- Ba-alloyed SrTiO3 perovskite with 1 Ba on the Sr sublattice per 4 formula units, P4mm phase, (001) film, biaxial strain of -1%: DFT (PBEsol) (remark: not checked against measurements; for one orientation of the dopants; its symmetry isn't settled) wavenumber of the lowest-lying optic mode at the Brillouin-zone centre (20-atom cell, no LO–TO splitting) 29 cm⁻¹, Gamma-point frequency of the top optical branch (20-atom cell, nonanalytic term omitted) 826 cm⁻¹
- a (001) superlattice of perovskite SrTiO3 and BaTiO3, 1 and 3 cation planes in turn, stress-free, space group Cm: DFT (PBEsol) (remark: not checked against measurements) wavenumber of the lowest-lying optic mode at the Brillouin-zone centre (40-atom cell, no LO–TO splitting) 73 cm⁻¹, Gamma-point frequency of the top optical branch (40-atom cell, nonanalytic term omitted) 797 cm⁻¹
- rutile TiO2 with 1 Ge for Ti in 8 formula units, stress-free, space group C2/m: DFT (PBEsol) (remark: not checked against measurements) wavenumber of the lowest-lying optic mode at the Brillouin-zone centre (24-atom cell, no LO–TO splitting) 55 cm⁻¹, Gamma-point frequency of the top optical branch (24-atom cell, nonanalytic term omitted) 799 cm⁻¹
- perovskite modification of LaScO3, P21/c phase, (111) film, biaxial strain of +2%: DFT (PBEsol) (remark: not checked against measurements) wavenumber of the lowest-lying optic mode at the Brillouin-zone centre (20-atom cell, no LO–TO splitting) 88 cm⁻¹, Gamma-point frequency of the top optical branch (20-atom cell, nonanalytic term omitted) 640 cm⁻¹
- perovskite BaTiO3 with 7 Zr for Ti in 8 formula units, one quasi-random cell, stress-free, space group P1: DFT (PBEsol) (remark: not checked against measurements) wavenumber of the lowest-lying optic mode at the Brillouin-zone centre (40-atom cell, no LO–TO splitting) 29 cm⁻¹, Gamma-point frequency of the top optical branch (40-atom cell, nonanalytic term omitted) 799 cm⁻¹
- Ba-alloyed SrTiO3 perovskite with 3 Ba on the Sr sublattice per 4 formula units, lowest arrangement found, (110) film at -2% biaxial strain, space group Pmm2: DFT (PBEsol) (remark: not checked against measurements; for one orientation of the dopants) wavenumber of the lowest-lying optic mode at the Brillouin-zone centre (20-atom cell, no LO–TO splitting) 100 cm⁻¹, Gamma-point frequency of the top optical branch (20-atom cell, nonanalytic term omitted) 805 cm⁻¹
- rutile TiO2, (100) film at -2% biaxial strain, space group Pnnm: DFT (PBEsol) (remark: not checked against measurements) wavenumber of the lowest-lying optic mode at the Brillouin-zone centre (24-atom cell, no LO–TO splitting) 29 cm⁻¹, Gamma-point frequency of the top optical branch (24-atom cell, nonanalytic term omitted) 804 cm⁻¹
- rutile cell of 8 TiO2 formula units in which zirconium replaces 1 of the titanium atoms, (110) film coherently strained to MoO2, space group Cm: DFT (PBEsol) (remark: not checked against measurements; for one orientation of the dopants) wavenumber of the lowest-lying optic mode at the Brillouin-zone centre (24-atom cell, no LO–TO splitting) 40 cm⁻¹, Gamma-point frequency of the top optical branch (24-atom cell, nonanalytic term omitted) 812 cm⁻¹
- anatase TiO2 with 1 Pb for Ti and 1 O vacancy in 16 formula units, lowest arrangement found, stress-free, space group Pm: DFT (PBEsol) (remark: not checked against measurements) wavenumber of the lowest-lying optic mode at the Brillouin-zone centre (47-atom cell, no LO–TO splitting) 20 cm⁻¹, Gamma-point frequency of the top optical branch (47-atom cell, nonanalytic term omitted) 829 cm⁻¹
- anatase-type TiO2 with Si occupying 4 of the Ti sites in 8 formula units, SG P2221, 1 SQS cell, unstressed: DFT (PBEsol) (remark: not checked against measurements) wavenumber of the lowest-lying optic mode at the Brillouin-zone centre (24-atom cell, no LO–TO splitting) 55 cm⁻¹, Gamma-point frequency of the top optical branch (24-atom cell, nonanalytic term omitted) 879 cm⁻¹
- Al-substituted anatase TiO2 with 2 Al on the Ti sublattice and 1 vacancy on the O sublattice per 8 f.u., lowest arrangement found, (101) film at 0% biaxial strain, space group P-1: DFT (PBEsol) (remark: not checked against measurements; the anatase cell is partly reconstructed; for one orientation of the dopants) wavenumber of the lowest-lying optic mode at the Brillouin-zone centre (23-atom cell, no LO–TO splitting) 66 cm⁻¹, Gamma-point frequency of the top optical branch (23-atom cell, nonanalytic term omitted) 939 cm⁻¹
- rutile-type TiO2 with 2 Sc and 1 Mo substituted on the Ti sublattice per 8-formula-unit cell, lowest-energy configuration found, zero stress, space group Imm2: DFT (PBEsol) (remark: not checked against measurements) wavenumber of the lowest-lying optic mode at the Brillouin-zone centre (24-atom cell, no LO–TO splitting) 91 cm⁻¹, Gamma-point frequency of the top optical branch (24-atom cell, nonanalytic term omitted) 863 cm⁻¹
- rutile TiO2 with 1 Te for Ti in 16 formula units, stress-free, space group Cm: DFT (PBEsol) (remark: not checked against measurements) wavenumber of the lowest-lying optic mode at the Brillouin-zone centre (48-atom cell, no LO–TO splitting) 23 cm⁻¹, Gamma-point frequency of the top optical branch (48-atom cell, nonanalytic term omitted) 788 cm⁻¹
- (La, N) co-substituted perovskite CaTiO3 (1 La on Ca sites and 1 N on O sites per 8 formula units), lowest in energy of the arrangements tried, cell shape and volume relaxed, space group P1: DFT (PBEsol) (remark: not checked against measurements) wavenumber of the lowest-lying optic mode at the Brillouin-zone centre (40-atom cell, no LO–TO splitting) 64 cm⁻¹, Gamma-point frequency of the top optical branch (40-atom cell, nonanalytic term omitted) 862 cm⁻¹
- perovskite BaTiO3 with 1 Ca substituting for Ti and 1 O vacancy per 8 formula units, lowest in energy of the arrangements tried, cell shape and volume relaxed, space group P1: DFT (PBEsol) (remark: not checked against measurements; a lower form of the perovskite cell exists; functionals give different space groups) wavenumber of the lowest-lying optic mode at the Brillouin-zone centre (39-atom cell, no LO–TO splitting) 44 cm⁻¹, Gamma-point frequency of the top optical branch (39-atom cell, nonanalytic term omitted) 827 cm⁻¹
- Ruddlesden-Popper form of Sr3Ti2O7, pseudomorphic (001) layer on SrRuO3, I4/mmm symmetry: DFT (PBEsol) (remark: not checked against measurements) wavenumber of the lowest-lying optic mode at the Brillouin-zone centre (24-atom cell, no LO–TO splitting) 43 cm⁻¹, Gamma-point frequency of the top optical branch (24-atom cell, nonanalytic term omitted) 806 cm⁻¹
- Sn-alloyed SrTiO3 perovskite with 3 Sn on the Ti sublattice per 8 formula units, SG P1, 1 SQS cell, unstressed: DFT (PBEsol) (remark: not checked against measurements) wavenumber of the lowest-lying optic mode at the Brillouin-zone centre (40-atom cell, no LO–TO splitting) 37 cm⁻¹, Gamma-point frequency of the top optical branch (40-atom cell, nonanalytic term omitted) 788 cm⁻¹
- perovskite SrHfO3 with 2 La substituting for Sr and 1 Sr vacancy per 8 formula units, most stable of the arrangements considered, mechanically free, symmetry Pm: DFT (PBEsol) (remark: not checked against measurements) wavenumber of the lowest-lying optic mode at the Brillouin-zone centre (39-atom cell, no LO–TO splitting) 64 cm⁻¹, Gamma-point frequency of the top optical branch (39-atom cell, nonanalytic term omitted) 816 cm⁻¹
- perovskite modification of SrHfO3, P-1 phase, (110) film, biaxial strain of 0%: DFT (PBEsol) (remark: not checked against measurements) wavenumber of the lowest-lying optic mode at the Brillouin-zone centre (20-atom cell, no LO–TO splitting) 84 cm⁻¹, Gamma-point frequency of the top optical branch (20-atom cell, nonanalytic term omitted) 810 cm⁻¹
- rutile-type TiO2 with 1 Bi and 1 Ta substituted on the Ti sublattice per 8-formula-unit cell, most stable of the configurations tested, unstressed, monoclinic Cm: DFT (PBEsol) (remark: not checked against measurements) wavenumber of the lowest-lying optic mode at the Brillouin-zone centre (24-atom cell, no LO–TO splitting) 50 cm⁻¹, Gamma-point frequency of the top optical branch (24-atom cell, nonanalytic term omitted) 811 cm⁻¹
- perovskite SrTiO3 with 2 La substituting for Sr and 1 Sr vacancy per 4 formula units, lowest arrangement found, stress-free, space group Amm2: DFT (PBEsol) (remark: not checked against measurements) wavenumber of the lowest-lying optic mode at the Brillouin-zone centre (19-atom cell, no LO–TO splitting) 35 cm⁻¹, Gamma-point frequency of the top optical branch (19-atom cell, nonanalytic term omitted) 825 cm⁻¹
- anatase TiO2 with 1 Hf for Ti in 8 formula units, (001) film at +2% biaxial strain, space group P2: DFT (PBEsol) (remark: not checked against measurements) wavenumber of the lowest-lying optic mode at the Brillouin-zone centre (24-atom cell, no LO–TO splitting) 51 cm⁻¹, Gamma-point frequency of the top optical branch (24-atom cell, nonanalytic term omitted) 810 cm⁻¹
- rutile TiO2, P1 phase, (101) film, 50% of the mismatch to MoO2 accommodated by strain: DFT (PBEsol) (remark: not checked against measurements) wavenumber of the lowest-lying optic mode at the Brillouin-zone centre (24-atom cell, no LO–TO splitting) 20 cm⁻¹, Gamma-point frequency of the top optical branch (24-atom cell, nonanalytic term omitted) 774 cm⁻¹
- rutile cell of 8 TiO2 formula units with 2 Ti replaced with Ca and 2 O atoms removed, lowest arrangement found, stress-free, space group Amm2: DFT (PBEsol) (remark: not checked against measurements; the rutile cell is probably only metastable; the rutile cell is partly reconstructed; its symmetry isn't settled) wavenumber of the lowest-lying optic mode at the Brillouin-zone centre (22-atom cell, no LO–TO splitting) 19 cm⁻¹, Gamma-point frequency of the top optical branch (22-atom cell, nonanalytic term omitted) 853 cm⁻¹